Computed values

According to HSE06 hybrid DFT, Ir<sub>3</sub>Ni<sub>7</sub> (C2/m) has a density of electronic states g(E) within roughly 0.2 eV on either side of the Fermi level of 0.893 states/eV per atom.
According to PET-MAD-S 1.6 (machine-learned potential), Vac<sub>Au</sub><sup>×</sup> in AuLiP<sub>2</sub> (Cc) (32-atom supercell, elemental reference states) has a defect formation enthalpy ΔH<sub>f</sub> of 1.29 eV.
According to HISS, the (010) surface of NbW2Mo3 (Cmmm) (14.2 Å film) (remark: doubtful: it includes the strain energy of another functional's geometry) has a surface energy γ of 4.80 J m⁻².
At the HSE06 hybrid DFT level, a Cd<sub>3</sub>S<sub>2</sub>Se<sub>2</sub>Zn(010) slab (Amm2) (film thickness 5.3 Å) shows a calculated lowest direct band-gap energy E<sub>dir</sub> of 2.342 eV.
According to HSE06 hybrid DFT, a (100) slab of Pt<sub>5</sub>Sc<sub>2</sub>Zn (roughly 8 angstroms thick, using the ordered phase's crystallographic axes, outermost platinum atoms replaced by iridium) has a calculated E<sub>g</sub> of 0.00 eV.
At the PET-MAD-S 1.6 (machine-learned potential) level, Ir<sub>Sc</sub><sup>×</sup> (next to 4 Al, 4 Ir and 6 Sc) in Al<sub>3</sub>IrSc<sub>4</sub> (Pmmm) (32-atom supercell, elemental reference states) shows a defect formation enthalpy ΔH<sub>f</sub> of 1.01 eV.
According to DFT (PBEsol), an AsNb<sub>3</sub>P<sub>2</sub>(010) slab (Fdd2) (film thickness 7.1 Å) has an ionization potential (IP) of 4.23 eV.
At the DFT (PBEsol) level, Ga<sub>3</sub>Ge<sub>2</sub>Y<sub>3</sub>Zn (P-62m) shows a B<sub>0</sub> of 83 GPa.
According to DFT (PBEsol), Ca5Pd4Ag (P4/mmm) has a V/N of 21.5 A^3/atom.
According to r²SCAN+rVV10, Zn<sub>Al</sub> (next to 8 Al, 4 Co, 1 Cu and 1 Ru) in Al<sub>3</sub>Co<sub>3</sub>CuRu (P4mm) (1/12 substitution) has a density of electronic states g(E) within roughly 0.4 eV on either side of the Fermi level of 0.604 states/eV per atom, a spin polarization around the Fermi energy of -42.97 %, a total spin moment per cell of 17.44 μ_B and a maximum site-projected spin moment of 1.995 μ_B.
According to DFT (PBEsol), Ga<sub>4</sub>NbO<sub>16</sub>Ta<sub>3</sub> (C2) (remark: doubtful) has an electron effective mass of 1.05 m_0.
According to HSE06 hybrid DFT, InLuSeTe (Cm) has a formation energy from the elements of -1.23 eV atom⁻¹.